First-principles data

Task: estimate the PBE+U result for Eu3CoTa2O9 (P-3m1, no. 164).
Answer: volume per atom 13.2 Å³ per atom

Task: estimate the rev-vdW-DF2 result for WSTe (P-6m2, no. 187).
Answer: theoretical E_gap 0.00 eV

Q: What does DFT (PBE) give for YCo6Ga6 (Immm, no. 71)?
A: The highest spin magnetic moment among all atomic sites is 0.730 μ_B.

Task: estimate the DFT (PBE) result for In2V2O3S3 (C2) (spins alternating (010) planes).
Answer: ρ 4.647 g cm⁻³ and ⟨d_NN⟩ 2.139 Å

Q: What does DFT (PBE) give for MoN (P63/mmc) (+0.8% biaxial strain in the (10-10) plane)?
A: The density of states N(E) averaged over approximately E_F ± 0.2 eV is 0.407 states/eV per atom, the total energy per atom referenced to zero strain is 2.959 meV/atom and the average in-plane stress (σ_xx + σ_yy)/2 (tensile > 0) is 5.769 GPa.

Task: estimate the r2SCAN meta-GGA result for a two-dimensional crystal of H2ZnO2 (biaxially strained in plane by +2%).
Answer: theoretical E_gap 3.06 eV

Q: What does mBJ give for PbMg2SeTe2 (Imm2, no. 44)?
A: The effective mass of electrons is 0.75 m0.

Q: What does WC give for ordered Sn0.75Ge0.25O2 (Cmmm, no. 65) (remark: doubtful: it includes the strain energy of another functional's geometry)?
A: The energy relative to the Immm ordering is -4.853 meV/atom.

Task: estimate the rev-vdW-DF2 result for TlInGeCl3I3 (R3m) (-2% biaxial strain in the (0001) plane).
Answer: theoretical E_gap 0.00 eV

Q: What does DFT (PBE) give for InCrV2O8 (C2/m, no. 12) (-3% biaxial strain parallel to (001), zero out-of-plane strain)?
A: The magnetic moment per atom is 0.25 μB/atom.

Q: What does EAM (force field) give for PtCu3 (Pm-3m) (remark: without LO-TO splitting)?
A: The highest phonon wavenumber at q = 0 (without LO–TO splitting) is 272 cm⁻¹.

Task: estimate the optB88-vdW result for Mo6MnSe8 (R-3, no. 148).
Answer: magnetic moment per atom 0.29 μB/atom